PdSr<sub>3</sub> in #63, barium-on-strontium substitution (14-fold site), substituted fraction x = 1/18 by r2SCAN+SOC → average DOS within approximately ±0.4 eV of the Fermi level 0.696 states/eV per atom